DFT results

monoclinic Au$_{2}$In$_{4}$Yb (P2$_{1}$/m, no. 11) was studied in DFT (r2SCAN), where its Yb 5d PDOS at E$_{F}$ (states/eV/Yb atom) equals 0.31, its Yb 4f PDOS at E$_{F}$ (states/eV/Yb atom) equals 0.86, its Au 5d PDOS at E$_{F}$ (states/eV/Au atom) equals 0.059, its In 5s PDOS at E$_{F}$ (states/eV/In atom) equals 0.074 and its In 5p PDOS at E$_{F}$ (states/eV/In atom) equals 0.25.
Within r2SCAN+rVV10, triclinic C$_{11}$H$_{12}$ClN$_{3}$S$_{2}$ (P$\bar{1}$, no. 2) is found to have a stiffness coefficient c$_{44}$ of 5.8 GPa, a stiffness coefficient c$_{55}$ of 4.8 GPa, a stiffness coefficient c$_{66}$ of 5.7 GPa, a stiffness coefficient c$_{14}$ of 0.9 GPa, a stiffness coefficient c$_{15}$ of 1.9 GPa and a stiffness coefficient c$_{16}$ of -3.0 GPa.
triclinic C$_{15}$H$_{11}$Cl$_{2}$NO$_{2}$ (P$\bar{1}$, no. 2) was studied in r2SCAN+rVV10 shifted to the HSE06 gap, where its photon energy at which the direct absorption coefficient reaches 1 μm⁻¹ equals 3.40 eV, its calculated absorption threshold measured from the band-gap energy equals 0.22 eV, its photon energy at which the direct absorption coefficient reaches 10 μm⁻¹ equals 3.48 eV, its α at 589 nm (direct transitions only) equals 0.00 per μm and its ideal solar conversion efficiency of a 0.5 micron thick PV cell without phonon-assisted absorption equals 1.5 %.
monoclinic SrCm$_{2}$F$_{8}$ (C2/m, no. 12) was studied in DFT (r2SCAN), where its d$_{NN}$(Cm–F) equals 2.33 Å and its NN Sr–F separation equals 2.52 Å.
Within DFT (r2SCAN), orthorhombic BaRh$_{2}$Zn$_{3}$ (Cmcm, no. 63) is found to have an absorption cross section per particle volume (C$_{abs}$/V) for a small sphere immersed in water, 400 to 700 nm of 25 μm²/μm³ and an absorption cross section per particle volume (C$_{abs}$/V) for a small sphere immersed in water, 700 to 1350 nm of 4.8 μm²/μm³.
Within DFT (r2SCAN), triclinic Au$_{10}$BiGa$_{2}$ (P$\bar{1}$, no. 2) is found to have a density of states at the Fermi energy of 0.31 per eV per atom.
Within r2SCAN+rVV10, TiNbTe4 (P2/m) is found to have a shear elastic modulus of 22.8 GPa, an elastic modulus (E) of 55.6 GPa, a Poisson ratio of 0.22, a crystal density of 6.62 g/cc, a bulk modulus B of 29.0 GPa and a universal anisotropy factor A$_{U}$ of 1.5.
The 121Sb Mössbauer resonance in monoclinic Cs$_{2}$SbTl$_{2}$ (C2/c, no. 15) was studied in r2SCAN+rVV10, where its Sb isomer shift relative to InSb equals -0.42 mm/s, its Sb quadrupole coupling constant equals -6.49 mm/s, its principal component of the electric field gradient at the antimony site equals 14.8 ×10²¹ V/m² and its antimony electric field gradient (EFG) asymmetry parameter equals 0.94.
Within r2SCAN+U, orthorhombic lutetium chromite is found to have an a-axis electron effective mass of 1.4 m₀, a m$_{e}$*[010] of 1.4 m₀ and a m$_{e}$* along c of 1.4 m₀.
Within DFT (r2SCAN), tetragonal Al$_{8}$FeSc$_{2}$ (P4/mmm, no. 123) is found to have an average iron spin moment with its induced spin polarisation included of 1.12 μB.
Within DFT (r2SCAN), hexagonal C$_{2}$Nb$_{4}$SnZn (P$\bar{6}$m2, no. 187) is found to have an ε$_{1}$ at 633 nm of 1.6 and an imaginary part of the relative permittivity at 633 nm of 17.
Within DFT (r2SCAN), cubic Cu$_{4}$PtY (F$\bar{4}$3m, no. 216) is found to have a formation energy from the elements of -0.41 eV atom⁻¹.
Within r2SCAN+U, orthorhombic Fe$_{2}$GdO$_{6}$Y (Pmc2$_{1}$, no. 26) is found to have a volume per atom of 11.4 Å³ per atom.
orthorhombic AgAuBaCa (Amm2, no. 38) was studied in DFT (r2SCAN), where its imaginary part of the interband dielectric function at 0.5 eV equals 39, its imaginary part of the interband dielectric function at 0.75 eV equals 39, its imaginary part of the interband dielectric function at 1 eV equals 24, its imaginary part of the interband dielectric function at 1.25 eV equals 17, its imaginary part of the interband dielectric function at 1.5 eV equals 13 and its imaginary part of the interband dielectric function at 2 eV equals 8.2.
BaRhIn4 (Cmcm) was studied in DFT (r2SCAN), where its plasma frequency equals 3.85 eV, its √⟨v_F²⟩ equals 5.60 ×10⁵ m/s, its ρ$_{0}$ × λ equals 19.9 ×10⁻¹⁶ Ω m², its minimum plasma energy ħω_p equals 3.08 eV, its plasma frequency along the direction where it is highest equals 4.92 eV and its product of bulk resistivity and mean free path (ρ$_{0λ}$) along the optimal axis equals 12.2 ×10⁻¹⁶ Ω m².
tetragonal Sb$_{2}$SnZn$_{2}$ (I4cm, no. 108) was studied in r2SCAN+rVV10, where its bare Drude plasma energy equals 2.74 eV, its lowest unscreened intraband plasma energy over electric-field directions equals 2.64 eV, its lowest plasmon energy ħω_pl equals 14.12 eV, its absorptance averaged over the solar spectrum in the opaque limit equals 41 %, its visible transmittance T$_{vis}$ at a film thickness of 10 nm equals 13 % and its spectral width of the hyperbolic regime equals 0.00 eV.
tetragonal MgPdPtSc (P4mm, no. 99) was studied in DFT (r2SCAN), where its ⟨q$_{Bader}$⟩(Sc) equals 1.65 e, its ⟨q$_{Bader}$⟩(Mg) equals 1.60 e, its ⟨q$_{Bader}$⟩(Pd) equals -1.46 e and its ⟨q$_{Bader}$⟩(Pt) equals -1.79 e.
Within DFT (r2SCAN), hexagonal Al$_{3}$IrSi$_{2}$Zr$_{3}$ (P$\bar{6}$2m, no. 189) is found to have an imaginary part of the interband dielectric function at 0.5 eV of 54, an imaginary part of the interband dielectric function at 0.75 eV of 40, an imaginary part of the interband dielectric function at 1 eV of 32, an imaginary part of the interband dielectric function at 1.25 eV of 23, an imaginary part of the interband dielectric function at 1.5 eV of 19 and an imaginary part of the interband dielectric function at 2 eV of 26.
monoclinic CsF$_{6}$HPt (C2, no. 5) was studied in DFT (r2SCAN), where its calculated smallest same-k valence-to-conduction gap with SOC equals 2.68 eV.
triclinic MgO$_{18}$Sr$_{6}$W$_{4}$ (P1, no. 1) was studied in r2SCAN+U, where its E(VB) − E(VB−1) equals 1.97 eV.
monoclinic CuInY$_{4}$ (P2$_{1}$/m, no. 11) was studied in DFT (r2SCAN), where its formation energy from the elements equals -0.28 eV atom⁻¹.
orthorhombic Ag$_{4}$Ba$_{2}$Sn$_{5}$ (Immm, no. 71) was studied in DFT (r2SCAN), where its DOS(E$_{F}$) (with SOC) equals 0.40 per eV per atom.
Within DFT (r2SCAN), monoclinic IrRh$_{2}$Te$_{6}$ (C2/m, no. 12) is found to have a Rh 4d PDOS at E$_{F}$ (states/eV/Rh atom) of 0.19, an Ir 5d PDOS at E$_{F}$ (states/eV/Ir atom) of 0.20, a Te 5s PDOS at E$_{F}$ (states/eV/Te atom) of 0.021 and a Te 5p PDOS at E$_{F}$ (states/eV/Te atom) of 0.12.
Within DFT (r2SCAN), tetragonal BaIn$_{2}$Sn$_{2}$ (I4/mmm, no. 139) is found to have a Ba 5d PDOS at E$_{F}$ (states/eV/Ba atom) of 0.21, an In 5s PDOS at E$_{F}$ (states/eV/In atom) of 0.043, an In 5p PDOS at E$_{F}$ (states/eV/In atom) of 0.19, a Sn 5s PDOS at E$_{F}$ (states/eV/Sn atom) of 0.061 and a Sn 5p PDOS at E$_{F}$ (states/eV/Sn atom) of 0.35.